amorphous SiO2 with 1.4 free OH per nm², one impact of a neutral 35 eV Ar atom, incident along the normal, aimed at a point 0.1 Å from the highest Si atom, on a line that passes 1.28 Å from O at the top and 1.96 Å from H 0.1 Å above the top, slab at 0 K by r2SCAN molecular dynamics (remark: one trajectory, not a mean; a learned potential made the glass) => kinetic energy of the remaining atoms at the end of the simulation (211 fs) 9.91 eV, ΔPE at the last time step (211 fs) 18.23 eV, energy dissipated by the damping representing the surrounding solid by the end of the 211 fs run 3.45 eV
the gas-phase abstraction WCl5 + H → WCl4 + HCl by PW6B95-D3(BJ)//ωB97X-D3(BJ) (remark: the same calculation in ωB97M-V missed its lab check on transition metals' reaction enthalpies; strong spin-orbit coupling is left out) => molar reaction enthalpy Δ_rH at T = 298 K -168.0 kJ mol⁻¹
underdense amorphous InGaZnO4 of density 5.53 g/cm³, O atom (bonded to 2 In and 2 Ga; 2.98 Å from the defect) at interstitial H (charge +1; as a hydroxyl; nearest metals Ga at 2.4 Å, Ga at 2.5 Å, In at 2.7 Å, Ga at 2.8 Å and In at 3.5 Å) by DFT-r2SCAN (remark: not checked against measurements; a learned potential made the glass; without the cell's charged background, about 0.2 eV higher per unit of positive charge; with the core hole its sign may differ) => initial-state oxygen 1s core-electron binding energy minus its mean value in the film without defects 0.35 eV, initial-state O 1s core-level shift (CLS) from the same atom's binding energy in the pristine structure 0.11 eV
Ir(cyclo[C(CHCH3)CHCHCHCH]) adsorbed on Ir(211) by r2SCAN+rVV10//rev-vdW-DF2 (remark: the same calculation in rev-vdW-DF2 missed its lab check) => ΔE_f (vs. Ir(s), CH4(g), H2(g)) 4.90 eV
amorphous MoO3, OH coverage 4.1 nm⁻² (native MoOx model), reaction MoO2Br2 → MoO2Br* + Br*, 1.46 nm² cell, gas at 10 Pa by transition-state theory on ωB97M-V//r2SCAN+rVV10 (remark: r2SCAN+rVV10 missed its lab check on sticking probabilities; from a constrained structure, not a true saddle; one patch of a glass that a learned potential made; with estimated vibrations) => log10 k_fwd (k_fwd in s⁻¹, adsorbed reactant) at 250 °C 7.6
bcc Mo(110) / Ti-terminated C49 TiSi2(010) junction, listed from the bottom up, matched at 9:5 surface cells, strained by up to 1.5%, close-packed rows parallel by RPBE (remark: the same calculation in r2SCAN missed its lab check; an idealized interface) => work of adhesion between lower Mo and upper TiSi2 3.40 J m⁻²
gas-phase dissociation C5Me5H⁺ → C9H13 (SMILES CC1=C(C)C(C)=C(C)[CH]1) + CH3⁺, parent molecule: pentamethylcyclopentadiene by ωB97M-V//ωB97X-D3(BJ) (remark: not checked against measurements) => 0 K dissociation energy 5.60 eV
gas-phase reaction SiHMe3 + NH3 → SiHMe2(NH2) + CH4 by transition-state theory on r2SCAN-D4//PBE0-D3(BJ) (remark: not checked against measurements; the barrier from the reactants' complex may be much higher) => log10 of the pseudo-first-order rate coefficient (s⁻¹) at 200 °C under 100 Pa of the co-reactant -18.9, log10 of the pseudo-first-order rate coefficient (s⁻¹) at 300 °C under 100 Pa of the co-reactant -15.1, log10 of the pseudo-first-order rate coefficient (s⁻¹) at 400 °C under 100 Pa of the co-reactant -12.5
Sb4/Ru(0001), lowest form found, unreacted with the surface by DFT-PBEsol (remark: the same calculation in r2SCAN+rVV10 missed its lab check; a larger cell may hold a lower, longer shape) => energy released per atom when isolated adatoms aggregate into the cluster (positive if exothermic) 0.05 eV, energy required to detach a single atom from the cluster onto the bare surface as an isolated adatom 0.00 eV, E_bind per atom, free-atom reference (positive = stable) 4.96 eV, splitting energy into 2-atom + 2-atom adsorbed clusters 0.03 eV
the reaction HCOOH* → CHOH* + O* on Mo(110) precovered with 2.3 (Cp) per nm², 1.75 nm² cell by r2SCAN+rVV10//rev-vdW-DF2 (remark: the same calculation in rev-vdW-DF2 missed its lab check on clean surfaces' barriers; the barrier may be too high, as the path starts above the reactants' lowest state) => activation energy from the adsorbed reactant 0.50 eV, E_a of the reverse step, with the products adsorbed apart as the reference 1.87 eV
gallium arsenide (GaAs), substitutional Ta impurity at the Ga site by DD-RSH-CAM (remark: spin-orbit coupling matters here, and is left out; less sure for a partly filled d or f shell) => (+/0) thermodynamic transition level above the valence band edge 0.56 eV, (+/0) thermodynamic transition level below the conduction band edge 1.01 eV
gas-phase reaction RuO4 + Si(OH)(NH2)3 → RuO3(OSi(NH2)3)(OH), second reactant: a molecular model of a silanol on nitride; surface modeled: silicon nitride by CCSD(T)//ωB97X-D3(BJ) (remark: not checked against measurements; a species has a lower, rearranged form) => molar reaction enthalpy Δ_rH at T = 298 K 86.4 kJ mol⁻¹
water attack on cluster-modeled SiCN (Si(CH3)3-NHSiH3) with Si-N bond rupture in aqueous solution, 3 further explicit waters, in pure water, direct path with no adduct by LC-ωPBE-D3(BJ)/SMD//B3LYP-D4 (remark: this method missed its lab check; ωB97M-V's Si-N barriers are far below those from measured etch rates) => effective activation Gibbs energy at 25 °C (maximum rise above the lowest preceding minimum, reactants included) 121.2 kJ mol⁻¹, log10 of the pseudo-first-order Eyring rate constant per bond in s⁻¹ at 25 °C in pure water -8.4
interstitially incorporated O2 molecule in amorphous gallium-zinc oxide (Ga:Zn molar ratio of 2:1), at a site beside a void where it rests at charge 0 as a triplet O2 molecule, with O bonded to no metal, and O bonded to no metal, Fermi level at the conduction band minimum, against O2 gas by HSE06 (relaxed in HSE06) (remark: a learned potential made the glass; not checked against measurements, and a related check on crystals missed; without dispersion; one site in one model) => E_f (q = 0) 0.40 eV, E_f (q = -1) -0.15 eV, E_f (q = -2) -0.87 eV
amorphous In-Ga-O with In:Ga = 1:1, O atom (bonded to 1 In and 2 Ga; 3.00 Å from the defect) at an O vacancy holding one H (charge +1; as H on metal; the missing O was bonded to 1 In and 2 Ga; nearest metals Ga at 1.8 Å, Ga at 2.2 Å, In at 2.5 Å, Ga at 2.8 Å and In at 3.6 Å) by HSE06 on r2SCAN geometries (remark: such values missed their lab check; a learned potential made the glass) => ¹⁷O quadrupole coupling constant (C_Q) 5.49 MHz
CH2CCHCH adsorbate on Rh(111) by RPBE//rev-vdW-DF2 (remark: the same calculation in rev-vdW-DF2 missed its lab check) => E_form using CH4 gas and H2 gas as references 4.97 eV
slab model of the antipolar orthorhombic Pbca ZrO2 (100) surface (free-standing, 6 cation layers), indexed on a 10.1 × 5.3 × 5.1 Å cell, with 3 H2O taken up on each face per 27 Å² cell by r2SCAN+rVV10 (remark: not checked against measurements; some molecules are loosely bound and turn easily; sensitive to the arrangement of H; the k-mesh can miss a band edge) => χ (bulk CBM, two-surface average) 2.13 eV
substrate-free HfO2 film 8 cation layers thick, cut parallel to the (100) plane of the tetragonal P42/nmc crystal, indexed on a 3.6 × 3.6 × 5.2 Å cell, at -1.5% biaxial strain, bare by LDA on r2SCAN+rVV10 geometries (remark: not checked against measurements; the film left that phase as it relaxed, and what it became depends on the search) => surface excess energy per unit area, averaged over both sides and referenced to the equally strained crystal 1.507 J m⁻², energy with respect to strain-free monoclinic bulk (P21/c) 528.6 meV per cation, unsigned vacuum potential jump ΔV_vac between opposite faces 0.00 eV
[Sb(C5H7O2)(OH)2]⁰(aq), seesaw, singlet, ligand bound by 2 carbonyl O; ligand, in any protonation state: acetylacetonate by B3LYP-D4/C-PCM with no outer waters => shortest bond length from Sb to the ligand's carbonyl O 2.110 Å, longest bond length from Sb to the ligand's carbonyl O 2.391 Å, shortest antimony–hydroxide bond length 2.017 angstrom, longest Sb–O(hydroxo) distance 2.045 angstrom
single Co atom on freestanding pristine hexagonal bilayer SiO2, where it lands by r2SCAN+rVV10 => net Bader charge of Co 0.16 e, local magnetic moment on the Co atom from Hirshfeld partitioning 2.53 Bohr magnetons, total magnetisation 3 Bohr magnetons, r_min(Co–O) 2.88 angstrom, r_min(Co–Si) 3.17 angstrom
gaseous AsH2(NH2), name: aminoarsine by ωB97M-V//ωB97X-D3(BJ) => proportion of N 2p character in the vertically ionised molecular orbital 66 %, proportion of As 4p character in the vertically ionised molecular orbital 18 %, proportion of H 1s character in the vertically ionised molecular orbital 10 %, rms radius of the hole orbital for vertical ionization 1.6 angstrom
amorphous Si3N4 with 4.3 NH2 and 4.3 NH per nm², etch step (*N)2SiF2 + HF(g) → (*N)SiF3 + *NH (HF breaking the Si-N back bond, with a neighbouring group of the surface as the proton's relay; once the site has reacted with 1 HF), at the Si that starts bonded to F at 1.59, F at 1.61, N at 1.73 and N at 1.75 Å, whose 1.73 Å bond breaks, 1.16 nm² cell by r2SCAN+rVV10 (remark: one patch of a glass that a learned potential made; one site of one small amorphous model; the surface is metastable, as it has a lower form) => HOMO level of the slab before the etch step (E_vac = 0) -4.89 eV, slab LUMO energy vs. vacuum before the reaction step -0.87 eV
loss of one H atom from adsorbed NCH2CH2N to the Al/Ni-terminated NiAl(110) surface, leaving NCH2CHN* and H* by RPBE//rev-vdW-DF2 => activation energy from the adsorbed reactant 1.06 eV
electron-induced dipolar dissociation of gaseous GaH(NH2) into H⁻ and Ga(NH2)⁺ by r2SCAN-D4//ωB97X-D3(BJ) (remark: not checked against measurements) => thermochemical threshold at 0 K 9.29 eV